Simulation summary

amorphous GeSe2, one CO molecule / transition-state theory on r2SCAN+rVV10 (remark: not checked against measurements; a learned potential made the glass; uncertain by an order of magnitude or more; a real film may be far more permeable; in some cells a lower path may be missing, or one of the path's saddles is unconfirmed, so the barrier may be too low, or what the saddle joins is unconfirmed, or the top is approximate, as no saddle converged) / log10 of the permeability in mol/(m s Pa) (dilute gas, 25 °C, median over 5 cells) -24.3 / log10 of the permeability in mol/(m s Pa) (dilute gas, 200 °C, median over 5 cells) -20.8 / log10 of the permeability in mol/(m s Pa) (dilute gas, 400 °C, median over 5 cells) -19.0
Y₂Si₂O₇ (amorphous), one H2O molecule, at one cell's bottleneck, in a ring of 3 Y, 3 Si and 6 O atoms, centred 1.67 Å from the nearest atom of the undisturbed glass, closest contact H to O 1.72 Å / transition-state theory on r2SCAN+rVV10 (remark: not checked against measurements; a learned potential made the glass; for the intact gas, which may also react with the glass; a lower path may be missing; uncertain by an order of magnitude or more; a real film may be far more permeable) / log10 of the permeability in mol/(m s Pa) (that cell's, dilute gas, 200 °C) -30.2 / log10 of the permeability in mol/(m s Pa) (that cell's, dilute gas, 400 °C) -26.0 / log10 of the permeability in mol/(m s Pa) (that cell's, dilute gas, 900 °C) -21.6
TiSi₂O₆ (amorphous), one CH4 molecule / transition-state theory on r2SCAN+rVV10 (remark: not checked against measurements; a learned potential made the glass; uncertain by an order of magnitude or more; a real film may be far more permeable; in some cells a lower path may be missing) / log10 of the permeability in mol/(m s Pa) (dilute gas, 25 °C, median over 5 cells) -47.8 / log10 of the permeability in mol/(m s Pa) (dilute gas, 200 °C, median over 5 cells) -35.8 / log10 of the permeability in mol/(m s Pa) (dilute gas, 400 °C, median over 5 cells) -29.7 / log10 of the permeability in mol/(m s Pa) (dilute gas, 900 °C, median over 5 cells) -23.3
GeO₂ (amorphous), one HF molecule / transition-state theory on rev-vdW-DF2 on r2SCAN+rVV10 geometries (remark: not checked against measurements; a learned potential made the glass; may hold only below about 10^1 Pa; uncertain by an order of magnitude or more; a real film may be far more permeable; in some cells a lower path may be missing, or the gas reacts beyond the saddle, or one of the path's saddles is unconfirmed, so the barrier may be too low) / log10 of the permeability in mol/(m s Pa) (dilute gas, 25 °C, median over 5 cells) -15.4
BSG (Si₃₀B₈O₇₂, B:Si = 4:15), one CO2 molecule, at one cell's bottleneck, in a ring of 6 Si, 1 B and 7 O atoms, centred 1.88 Å from the nearest atom of the undisturbed glass, closest contact C to O 2.43 Å / transition-state theory on r2SCAN+rVV10 (remark: not checked against measurements; the glass is a bond-switching model; uncertain by an order of magnitude or more; a real film may be far more permeable) / log10 of the permeability in mol/(m s Pa) (that cell's, dilute gas, 200 °C) -27.2 / log10 of the permeability in mol/(m s Pa) (that cell's, dilute gas, 400 °C) -23.9 / log10 of the permeability in mol/(m s Pa) (that cell's, dilute gas, 900 °C) -20.4
Hf₂Si₂O₅N₂ (amorphous), one Ar atom / transition-state theory on PBE0-D3(BJ) on r2SCAN+rVV10 geometries (remark: not checked against measurements; a learned potential made the glass; uncertain by an order of magnitude or more; a real film may be far more permeable; in some cells what the saddle joins is unconfirmed, or the top is approximate, as no saddle converged) / log10 of the permeability in mol/(m s Pa) (dilute gas, 25 °C, median over 5 cells) -74.2 / log10 of the permeability in mol/(m s Pa) (dilute gas, 200 °C, median over 5 cells) -52.1 / log10 of the permeability in mol/(m s Pa) (dilute gas, 400 °C, median over 5 cells) -40.9 / log10 of the permeability in mol/(m s Pa) (dilute gas, 900 °C, median over 5 cells) -29.6
LaAlO₃ (amorphous), one Ar atom, at one cell's bottleneck, in a ring of 4 Al, 2 La and 6 O atoms, centred 1.13 Å from the nearest atom of the undisturbed glass, closest contact Ar to O 2.59 Å / transition-state theory on r2SCAN+rVV10 (remark: not checked against measurements; a learned potential made the glass; bonds of the glass change; uncertain by an order of magnitude or more; a real film may be far more permeable) / log10 of the permeability in mol/(m s Pa) (that cell's, dilute gas, 25 °C) -75.3 / log10 of the permeability in mol/(m s Pa) (that cell's, dilute gas, 200 °C) -52.7 / log10 of the permeability in mol/(m s Pa) (that cell's, dilute gas, 400 °C) -41.3
Ta₃N₅ (amorphous), one Ar atom, at one cell's bottleneck, in a ring of 5 Ta and 5 N atoms, centred 1.58 Å from the nearest atom of the undisturbed glass, closest contact Ar to N 2.49 Å / transition-state theory on r2SCAN+rVV10 (remark: not checked against measurements; a learned potential made the glass; bonds of the glass change; a lower path may be missing; uncertain by an order of magnitude or more; a real film may be far more permeable) / log10 of the permeability in mol/(m s Pa) (that cell's, dilute gas, 25 °C) -126.1 / log10 of the permeability in mol/(m s Pa) (that cell's, dilute gas, 200 °C) -84.8 / log10 of the permeability in mol/(m s Pa) (that cell's, dilute gas, 400 °C) -63.9
ZrSiO₄ (amorphous), one triplet O2 molecule / transition-state theory on r2SCAN+rVV10 (remark: not checked against measurements; a learned potential made the glass; the search can miss sites where the gas takes an electron or reacts; uncertain by an order of magnitude or more; a real film may be far more permeable; in some cells a lower path may be missing) / log10 of the permeability in mol/(m s Pa) (dilute gas, 25 °C, median over 5 cells) -50.1 / log10 of the permeability in mol/(m s Pa) (dilute gas, 200 °C, median over 5 cells) -37.3 / log10 of the permeability in mol/(m s Pa) (dilute gas, 400 °C, median over 5 cells) -30.8 / log10 of the permeability in mol/(m s Pa) (dilute gas, 900 °C, median over 5 cells) -24.1
Nb₂O₅ (amorphous), one H2O molecule / transition-state theory on PBE0-D3(BJ) on r2SCAN+rVV10 geometries (remark: not checked against measurements; a learned potential made the glass; may hold only below about 10^-8 Pa; for the intact gas, which may also react with the glass; uncertain by an order of magnitude or more; a real film may be far more permeable; in some cells one of the path's saddles is unconfirmed, so the barrier may be too low, or a lower path may be missing, or what the saddle joins is unconfirmed, or the barrier is only a lower bound for its path, or the energy may include a settling of the glass) / log10 of the permeability in mol/(m s Pa) (dilute gas, 25 °C, median over 5 cells) -21.1
hydrogenated a-SiC containing 42 atom % H (Si₄₀C₄₄H₆₀ supercell), one NO molecule, at the bottleneck in one periodic cell, closest contact 1.84 Å between N of the gas and H of the glass, opening centred 1.84 Å from the nearest atom of the undisturbed structure / transition-state theory on r2SCAN+rVV10 (remark: not checked against measurements; the glass is a bond-switching model; the search can miss sites where the gas takes an electron or reacts; for the intact gas, which may also react with the glass; uncertain by an order of magnitude or more; a real film may be far more permeable) / log10 of the permeability in mol/(m s Pa) (that cell's, dilute gas, 25 °C) -39.1 / log10 of the permeability in mol/(m s Pa) (that cell's, dilute gas, 200 °C) -30.5 / log10 of the permeability in mol/(m s Pa) (that cell's, dilute gas, 400 °C) -26.1
amorphous As2Se3, one NH3 molecule, at one cell's bottleneck, centred 2.03 Å from the nearest atom of the undisturbed glass, closest contact H to Se 2.57 Å / transition-state theory on r2SCAN+rVV10 (remark: not checked against measurements; a learned potential made the glass; may hold only below about 10^4 Pa; a lower path may be missing; uncertain by an order of magnitude or more; a real film may be far more permeable) / log10 of the permeability in mol/(m s Pa) (that cell's, dilute gas, 25 °C) -23.0
glassy SiO_x at x = 1.75 (Si₄₀O₇₀ structural model), one N2 molecule, at one cell's bottleneck, in a ring of 7 Si and 7 O atoms, centred 1.9 Å from the nearest atom of the undisturbed glass, closest contact N to O 2.51 Å / transition-state theory on r2SCAN+rVV10 (remark: not checked against measurements; the glass is a bond-switching model; uncertain by an order of magnitude or more; a real film may be far more permeable) / log10 of the permeability in mol/(m s Pa) (that cell's, dilute gas, 25 °C) -36.6 / log10 of the permeability in mol/(m s Pa) (that cell's, dilute gas, 200 °C) -28.7 / log10 of the permeability in mol/(m s Pa) (that cell's, dilute gas, 400 °C) -24.7 / log10 of the permeability in mol/(m s Pa) (that cell's, dilute gas, 900 °C) -20.5
GeSe (amorphous), one H2O molecule, at the bottleneck in one periodic cell, closest contact 2.33 Å between H of the gas and Se of the glass, opening centred 2.62 Å from the nearest atom of the undisturbed structure / transition-state theory on r2SCAN+rVV10 (remark: not checked against measurements; a learned potential made the glass; uncertain by an order of magnitude or more; a real film may be far more permeable) / log10 of the permeability in mol/(m s Pa) (that cell's, dilute gas, 200 °C) -16.1 / log10 of the permeability in mol/(m s Pa) (that cell's, dilute gas, 400 °C) -15.7
SnO₂ (amorphous), one triplet O2 molecule, at one cell's bottleneck, in a ring of 5 Sn and 5 O atoms, centred 1.66 Å from the nearest atom of the undisturbed glass, closest contact O to O 2.20 Å / transition-state theory on r2SCAN+rVV10 (remark: not checked against measurements; a learned potential made the glass; bonds of the glass change; the search can miss sites where the gas takes an electron or reacts; one of the path's saddles is unconfirmed, so the barrier may be too low; uncertain by an order of magnitude or more; a real film may be far more permeable) / log10 of the permeability in mol/(m s Pa) (that cell's, dilute gas, 25 °C) -77.1 / log10 of the permeability in mol/(m s Pa) (that cell's, dilute gas, 200 °C) -54.4 / log10 of the permeability in mol/(m s Pa) (that cell's, dilute gas, 400 °C) -42.8
glassy SiO_x at x = 1.5 (Si₄₄O₆₆ structural model), one HF molecule, at one cell's bottleneck, in a ring of 7 Si and 5 O atoms, centred 2.16 Å from the nearest atom of the undisturbed glass, closest contact H to O 1.61 Å / transition-state theory on r2SCAN+rVV10 (remark: not checked against measurements; the glass is a bond-switching model; uncertain by an order of magnitude or more; a real film may be far more permeable) / log10 of the permeability in mol/(m s Pa) (that cell's, dilute gas, 200 °C) -15.7 / log10 of the permeability in mol/(m s Pa) (that cell's, dilute gas, 400 °C) -15.6 / log10 of the permeability in mol/(m s Pa) (that cell's, dilute gas, 900 °C) -15.3
SiO₂ (amorphous, ordinary density, from bond switching), one HF molecule, at one cell's bottleneck, in a ring of 8 Si and 8 O atoms, centred 2.02 Å from the nearest atom of the undisturbed glass, closest contact H to O 1.50 Å / transition-state theory on r2SCAN+rVV10 (remark: not checked against measurements; the glass is a bond-switching model; uncertain by an order of magnitude or more; a real film may be far more permeable) / log10 of the permeability in mol/(m s Pa) (that cell's, dilute gas, 200 °C) -18.1 / log10 of the permeability in mol/(m s Pa) (that cell's, dilute gas, 400 °C) -17.2 / log10 of the permeability in mol/(m s Pa) (that cell's, dilute gas, 900 °C) -16.2
Ga₂O₃ (amorphous), one N2 molecule, at one cell's bottleneck, in a ring of 6 Ga and 6 O atoms, centred 1.16 Å from the nearest atom of the undisturbed glass, closest contact N to O 2.31 Å / transition-state theory on r2SCAN+rVV10 (remark: not checked against measurements; a learned potential made the glass; bonds of the glass change; for the intact gas, which may also react with the glass; a lower path may be missing; uncertain by an order of magnitude or more; a real film may be far more permeable) / log10 of the permeability in mol/(m s Pa) (that cell's, dilute gas, 25 °C) -98.2 / log10 of the permeability in mol/(m s Pa) (that cell's, dilute gas, 200 °C) -67.6 / log10 of the permeability in mol/(m s Pa) (that cell's, dilute gas, 400 °C) -52.1
La₂Si₂O₇ (amorphous), one triplet O2 molecule / transition-state theory on r2SCAN+rVV10 (remark: not checked against measurements; a learned potential made the glass; the search can miss sites where the gas takes an electron or reacts; uncertain by an order of magnitude or more; a real film may be far more permeable; in some cells one of the path's saddles is unconfirmed, so the barrier may be too low, or a lower path may be missing, or the barrier is only a lower bound for its path) / log10 of the permeability in mol/(m s Pa) (dilute gas, 25 °C, median over 5 cells) -46.5 / log10 of the permeability in mol/(m s Pa) (dilute gas, 200 °C, median over 5 cells) -35.2 / log10 of the permeability in mol/(m s Pa) (dilute gas, 400 °C, median over 5 cells) -29.4 / log10 of the permeability in mol/(m s Pa) (dilute gas, 900 °C, median over 5 cells) -23.4